DFT-PBEsol predicts that hexagonal Mg2Ga (No. 190) has a resistivity at 300 K of a square wire 8 nm wide of 44.2 μΩ cm.
DFT-PBEsol gives SrGaGe (P63/mmc) a resistivity at 300 K of a square wire 8 nm wide of 100.6 μΩ cm.
DFT-PBEsol predicts that trigonal Hf3TiIn2C2 (No. 156) has a resistivity at 300 K of a square wire 8 nm wide of 17.6 μΩ cm.
DFT-PBEsol gives hexagonal SmNbB4 (No. 191) a resistivity at 300 K of a square wire 8 nm wide of 22.9 μΩ cm.
DFT-PBEsol gives tetragonal Zr2N (No. 136) a resistivity at 300 K of a square wire 8 nm wide of 21.6 μΩ cm.
DFT-PBEsol gives tetragonal TlY5Te4 (No. 87) a resistivity at 300 K of a square wire 8 nm wide of 52.4 μΩ cm.
DFT-PBEsol gives Sc3TaN4 (Cmmm) a resistivity at 300 K of a square wire 8 nm wide of 20.8 μΩ cm.
DFT-PBEsol gives LaSc4Pd5 (P4/mmm) a resistivity at 300 K of a square wire 8 nm wide of 19.0 μΩ cm.
DFT-PBEsol predicts that hexagonal Nb2VB6 (No. 191) has a resistivity at 300 K of a square wire 8 nm wide of 17.4 μΩ cm.
DFT-PBEsol gives cubic TiMoTc2 (No. 225) a resistivity at 300 K of a square wire 8 nm wide of 32.0 μΩ cm.
DFT-PBEsol predicts that cubic NiRhBe2 (No. 225) has a resistivity at 300 K of a square wire 8 nm wide of 15.8 μΩ cm.
DFT-PBEsol predicts that beta-V2N has a resistivity at 300 K of a square wire 8 nm wide of 32.8 μΩ cm.
DFT-PBEsol predicts that orthorhombic Nb3B3C (No. 63) has a resistivity at 300 K of a square wire 8 nm wide of 34.0 μΩ cm.
DFT-PBEsol gives hexagonal CaCu5 (No. 191) a resistivity at 300 K of a square wire 8 nm wide of 10.3 μΩ cm.
DFT-PBEsol gives cubic YZr3N4 (No. 221) a resistivity at 300 K of a square wire 8 nm wide of 20.8 μΩ cm.
DFT-PBEsol gives hexagonal NbCu2 (No. 191) a resistivity at 300 K of a square wire 8 nm wide of 4.8 μΩ cm.
DFT-PBEsol gives orthorhombic La3AsS2 (No. 71) a resistivity at 300 K of a square wire 8 nm wide of 30.2 μΩ cm.
DFT-PBEsol gives cubic Ti3Al3C (No. 227) a resistivity at 300 K of a square wire 8 nm wide of 147.7 μΩ cm.
DFT-PBEsol predicts that cubic ordered Hf0.75Zr0.25N (No. 221) has a resistivity at 300 K of a square wire 8 nm wide of 16.8 μΩ cm.
DFT-PBEsol predicts that rhombohedral Zr4CN3 (No. 166) has a resistivity at 300 K of a square wire 8 nm wide of 23.6 μΩ cm.
DFT-PBEsol predicts that orthorhombic Sc3HfN4 (No. 65) has a resistivity at 300 K of a square wire 8 nm wide of 23.3 μΩ cm.
DFT-PBEsol gives ZrNb2C3 (P-3m1) a resistivity at 300 K of a square wire 8 nm wide of 35.4 μΩ cm.
DFT-PBEsol predicts that monoclinic Ni6Zn5Al (No. 10) has a resistivity at 300 K of a square wire 8 nm wide of 14.8 μΩ cm.
DFT-PBEsol predicts that tetragonal MgTi4N5 (No. 87) has a resistivity at 300 K of a square wire 8 nm wide of 18.5 μΩ cm.